{"formula": "low-density non-crystalline InGaZnO4 (mass density 5.53 g/cm³)", "case": "O atom (bonded to 2 Ga and 1 Zn; 2.91 Å from the defect) at an O vacancy (charge 0; the missing O was bonded to 1 In, 1 Ga and 1 Zn; nearest metals Ga at 1.5 Å, Zn at 1.7 Å, In at 2.1 Å, Ga at 2.8 Å and Ga at 3.3 Å)", "xc": "DFT-r2SCAN", "remark": "such values missed their lab check; a learned potential made the glass", "quadrupole coupling C_Q of ¹⁷O [MHz]": 5.81, "field-gradient asymmetry η": 0.13}
{"formula": "amorphous oxide with a metal composition of In:Ga:Zn = 3:1:1", "case": "O atom (bonded to 2 In, 1 Ga and 1 Zn; 3.06 Å from the defect) at an O vacancy (charge 0; the missing O was bonded to 2 In and 2 Zn; nearest metals In at 1.7 Å, Zn at 2.1 Å, In at 2.2 Å, Zn at 2.6 Å and Ga at 3.2 Å)", "xc": "HSE06 on r2SCAN geometries", "remark": "such values missed their lab check; a learned potential made the glass", "quadrupole coupling C_Q of ¹⁷O [MHz]": 1.82}
{"formula": "amorphous In2O3", "case": "O atom (bonded to 3 In; 3.86 Å from the defect) at interstitial H (charge +1; as a hydroxyl; nearest metals In at 2.7 Å, In at 2.7 Å, In at 2.8 Å, In at 3.1 Å and In at 3.3 Å)", "xc": "DFT-r2SCAN", "remark": "such values missed their lab check; a learned potential made the glass; includes a lasting rearrangement of the glass", "quadrupole coupling C_Q of ¹⁷O [MHz]": 4.58, "field-gradient asymmetry η": 0.47}
{"formula": "amorphous oxide with a metal composition of In:Ga:Zn = 4:2:3", "case": "O atom (of a hydroxyl; neighbours In at 2.17 Å (which has 5 O), In at 2.32 Å (6 O), In at 2.34 Å (6 O); H at 0.974 Å; 0.97 Å from the defect) at interstitial H (charge +1; as a hydroxyl; nearest metals Zn at 2.4 Å, In at 2.4 Å, In at 2.7 Å, In at 2.8 Å and In at 3.0 Å)", "xc": "HSE06 on r2SCAN geometries", "remark": "such values missed their lab check; a learned potential made the glass", "quadrupole coupling C_Q of ¹⁷O [MHz]": -6.45, "field-gradient asymmetry η": 0.24}
{"formula": "amorphous In-Ga-Zn oxide (In:Ga:Zn = 5:1:3)", "case": "O atom (bonded to 3 In and 1 Zn; 3.13 Å from the defect) at an O vacancy holding one H (charge -1; as H on metal; the missing O was bonded to 1 Ga and 2 Zn; nearest metals Zn at 2.0 Å, Zn at 2.0 Å, Ga at 2.1 Å, In at 2.6 Å and Ga at 3.3 Å)", "xc": "LAK on r2SCAN geometries", "remark": "such values missed their lab check; a learned potential made the glass; metals trap two of the electrons, and in HSE06 such forms are almost never as stable as charge +1", "quadrupole coupling C_Q of ¹⁷O [MHz]": 2.42}
{"formula": "amorphous In-Ga mixed oxide with a molar In-to-Ga ratio of 1:5", "case": "O atom (bonded to 2 In and 2 Ga; 3.25 Å from the defect) at an O vacancy holding two H (charge 0; as two H on metals; the missing O was bonded to 1 In and 3 Ga; nearest metals Ga at 2.1 Å, Ga at 2.1 Å, In at 2.3 Å, Ga at 2.8 Å and In at 3.5 Å)", "xc": "DFT-r2SCAN", "remark": "such values missed their lab check; a learned potential made the glass", "quadrupole coupling C_Q of ¹⁷O [MHz]": 3.29, "field-gradient asymmetry η": 0.36}
{"formula": "amorphous oxide with a metal composition of In:Ga:Zn = 4:1:1", "case": "O atom (bonded to 3 In; 2.50 Å from the defect) at interstitial H (charge -1; as a hydroxyl; nearest metals In at 2.5 Å, Zn at 2.6 Å, In at 2.7 Å, In at 2.7 Å and In at 3.0 Å)", "xc": "HSE06 on r2SCAN geometries", "remark": "such values missed their lab check; a learned potential made the glass; it may ionize in a larger cell; metals trap two of the electrons, and in HSE06 such forms are almost never as stable as charge +1", "quadrupole coupling C_Q of ¹⁷O [MHz]": 3.98}
{"formula": "amorphous In-Ga mixed oxide with a molar In-to-Ga ratio of 3:1", "case": "O atom (bonded to 4 In; 3.85 Å from the defect) at interstitial H (charge -1; as a hydroxyl; nearest metals In at 2.6 Å, In at 2.6 Å, In at 3.2 Å, Ga at 3.2 Å and In at 3.3 Å)", "xc": "LAK on r2SCAN geometries", "remark": "such values missed their lab check; a learned potential made the glass; it may ionize in a larger cell; metals trap two of the electrons, and in HSE06 such forms are almost never as stable as charge +1", "quadrupole coupling C_Q of ¹⁷O [MHz]": 2.17}
{"formula": "amorphous Ga2O3", "case": "O atom (of a hydroxyl; neighbours Ga at 1.87 Å (which has 4 O), Ga at 1.89 Å (4 O); H at 0.975 Å; 0.98 Å from the defect) at an O vacancy holding two H (charge +2; as one H on metal and a hydroxyl; the missing O was bonded to 3 Ga; nearest metals Ga at 1.8 Å, Ga at 1.9 Å, Ga at 2.4 Å, Ga at 3.1 Å and Ga at 3.5 Å)", "xc": "DFT-r2SCAN", "remark": "such values missed their lab check; a learned potential made the glass; the sign means little, as η is near 1", "quadrupole coupling C_Q of ¹⁷O [MHz]": 5.50, "field-gradient asymmetry η": 0.94}
{"formula": "amorphous oxide with a metal composition of In:Ga:Zn = 3:1:2", "case": "O atom (bonded to 1 In, 1 Ga and 1 Zn; 2.87 Å from the defect) at an O vacancy holding one H (charge +1; as H on metal; the missing O was bonded to 1 In and 3 Zn; nearest metals Zn at 2.0 Å, In at 2.1 Å, Zn at 2.4 Å, Zn at 2.5 Å and Zn at 3.4 Å)", "xc": "DFT-r2SCAN", "remark": "such values missed their lab check; a learned potential made the glass", "quadrupole coupling C_Q of ¹⁷O [MHz]": 5.35, "field-gradient asymmetry η": 0.40}
{"formula": "amorphous In-Ga-Zn oxide (In:Ga:Zn = 2:1:1)", "case": "O atom (bonded to 1 In, 1 Ga and 2 Zn; 3.35 Å from the defect) at an O vacancy holding two H (charge +2; as one H on metal and a hydroxyl; the missing O was bonded to 1 In, 1 Ga and 1 Zn; nearest metals Ga at 1.8 Å, Zn at 2.1 Å, In at 2.1 Å, Ga at 3.0 Å and Zn at 3.6 Å)", "xc": "LAK on r2SCAN geometries", "remark": "such values missed their lab check; a learned potential made the glass; includes a lasting rearrangement of the glass", "quadrupole coupling C_Q of ¹⁷O [MHz]": 1.57}
{"formula": "amorphous In-Ga mixed oxide with a molar In-to-Ga ratio of 1:1", "case": "O atom (bonded to 3 Ga at 1.87 to 1.94 Å), undefected host, quenched structure no. 4", "xc": "DFT-r2SCAN", "remark": "such values missed their lab check; a learned potential made the glass", "quadrupole coupling C_Q of ¹⁷O [MHz]": 5.86, "field-gradient asymmetry η": 0.17}
{"formula": "amorphous In-Zn oxide (In:Zn = 1:5)", "case": "O atom (bonded to 1 In and 3 Zn; 3.92 Å from the defect) at interstitial H (charge -1; as H on metal; nearest metals Zn at 1.6 Å, Zn at 1.9 Å, Zn at 2.4 Å, Zn at 2.4 Å and Zn at 2.9 Å)", "xc": "HSE06 on r2SCAN geometries", "remark": "such values missed their lab check; a learned potential made the glass; usually not the lowest form at this charge; the sign means little, as η is near 1", "quadrupole coupling C_Q of ¹⁷O [MHz]": -1.41}
{"formula": "amorphous oxide with a metal composition of In:Ga:Zn = 1:3:2", "case": "O atom (bonded to 1 In and 2 Zn; 3.84 Å from the defect) at interstitial H (charge -1; as a hydroxyl; nearest metals Zn at 2.4 Å, Zn at 2.5 Å, Ga at 2.5 Å, Zn at 2.8 Å and In at 3.1 Å)", "xc": "HSE06 on r2SCAN geometries", "remark": "such values missed their lab check; a learned potential made the glass; metals trap two of the electrons, and in HSE06 such forms are almost never as stable as charge +1; includes a lasting rearrangement of the glass", "quadrupole coupling C_Q of ¹⁷O [MHz]": 5.77}
{"formula": "amorphous In-Ga-Zn oxide (In:Ga:Zn = 5:1:6)", "case": "O atom (bonded to 3 In and 1 Zn; to 3 In without the defect; 3.36 Å from the defect) at an O vacancy holding one H (charge -1; as H on metal; the missing O was bonded to 4 In; nearest metals In at 1.7 Å, In at 2.2 Å, In at 2.3 Å, In at 2.6 Å and In at 3.7 Å)", "xc": "HSE06 on r2SCAN geometries", "remark": "such values missed their lab check; a learned potential made the glass; it may ionize in a larger cell; metals trap two of the electrons, and in HSE06 such forms are almost never as stable as charge +1", "quadrupole coupling C_Q of ¹⁷O [MHz]": -2.69}
{"formula": "amorphous In-Zn oxide (In:Zn = 1:3)", "case": "O atom (bonded to 2 In and 1 Zn; to 2 In and 2 Zn without the defect; 2.22 Å from the defect) at an O vacancy (charge +2; the missing O was bonded to 3 In and 1 Zn; nearest metals In at 2.0 Å, In at 2.2 Å, In at 2.6 Å, Zn at 2.8 Å and Zn at 2.9 Å)", "xc": "HSE06 on r2SCAN geometries", "remark": "such values missed their lab check; a learned potential made the glass; includes a lasting rearrangement of the glass", "quadrupole coupling C_Q of ¹⁷O [MHz]": 2.90}